When interstitial silicon in CaSiN2 [No. 61] (at the defect's most favorable μ limit) is calculated with r2SCAN with HSE06 band edges, the formation energy (charge +3, Fermi level at VBM) is -0.36 eV and the formation energy (charge +2, Fermi level at VBM) is 0.51 eV. When alpha-Li2O is calculated with LAK, the Poisson's ratio (polycrystalline average) is 0.164. When AuSb3Se3 [No. 11] is calculated with r2SCAN+rVV10, the electric field gradient (EFG) Vzz at gold nuclei is -10.1 ×10²¹ V/m², the asymmetry parameter η of the Au EFG tensor is 0.47, the modulus of the gold nuclear quadrupole coupling e²Qq/h is 133 MHz and the highest Au NQR frequency is 69.2 MHz. We ran HSE06+SOC on CB electrons in Ca2BN2F [No. 62] and found that its maximum PF/τ at 600 K with a Seebeck coefficient of at least 100 μV/K in magnitude is 28 ×10¹⁰ W/(m K² s). We ran r2SCAN+SOC on free holes in ScGaS3 [No. 62] and found that its peak relaxation-time-normalized power factor at room temperature is 12 ×10¹⁰ W/(m K² s). We ran r2SCAN on CoPd3 [P63/mmc] and found that its modulus of the palladium nuclear quadrupole coupling e²Qq/h is 18.6 MHz and its highest Pd NQR frequency is 5.10 MHz. We ran r2SCAN+SOC on free holes in Hf2ZrSe6 [No. 12] (remark: The undoped crystal's own electrons and holes change the coefficient by 10 μV/K or more up to 10¹⁸ per cm³ at 600 K and up to 10¹⁹ at 900 K, and the second set's often at heavier doping and lower temperature too. Those values hang on the gap, and on giving electrons and holes the same relaxation time. r2SCAN usually makes a gap too narrow. HSE06 gives these bands a gap of 0.77 eV) and found that its S at carrier concentration 1e+18 cm⁻³ and T = 900 K is 1 uV/K. We ran r2SCAN+rVV10 and r2SCAN on Mg2Cd2Te3Se [No. 5] and found that its hole polaron effective mass is 0.71 m0. We ran r2SCAN on Cr2AlB2 MAB phase and found that its N(EF) is 0.13 per eV per atom and its bare Sommerfeld coefficient is 1.55 mJ/(mol K²). When Cs2IrI2Br4 [No. 139] is calculated with r2SCAN+rVV10, the electric field gradient (EFG) Vzz at iridium nuclei is 13.9 ×10²¹ V/m² and the asymmetry parameter η of the Ir EFG tensor is 0.00. We ran r2SCAN on Zr2PtGe [No. 11] and found that its electric field gradient (EFG) Vzz at platinum nuclei is 10.4 ×10²¹ V/m² and its asymmetry parameter η of the Pt EFG tensor is 0.31. We ran r2SCAN+U on Sr3AcFe2O8 [Amm2] and found that its per-axis rms displacement of Sr atoms from equilibrium at 0 K is 0.039 Å, its per-axis rms displacement of Fe atoms from equilibrium at 0 K is 0.036 Å, its per-axis rms displacement of Ac atoms from equilibrium at 0 K is 0.029 Å and its per-axis rms displacement of O atoms from equilibrium at 0 K is 0.060 Å. When Ir-193 Mossbauer data on CoRh4Ir4 [No. 139] is calculated with r2SCAN, the quadrupolar splitting for Ir is -0.82 mm/s, the electric field gradient (EFG) Vzz at iridium nuclei is -5.25 ×10²¹ V/m² and the asymmetry parameter η of the Ir EFG tensor is 0.27. We ran r2SCAN shifted to the HSE06 gap on KAuC2 [No. 123] and found that its Abbe number (νd) is 9.6. We ran r2SCAN+SOC on FePt4Au [No. 123] and found that its MAE/V is 3.88 MJ/m³, its E_MAE is 2.2 meV per magnetic atom, its μ₀H_K is 18 T, its hardness parameter κ is 4.16 and its theoretical limit of the magnetic energy product (BH)_max is 56 kJ/m³. When RbK2Mn2F7 [No. 139] is calculated with r2SCAN+SOC, the Mn orbital moment for magnetization along the c axis is 0.002 Bohr magnetons and the orbital magnetic moment of manganese with spins along [1 −1 0] is 0.002 Bohr magnetons.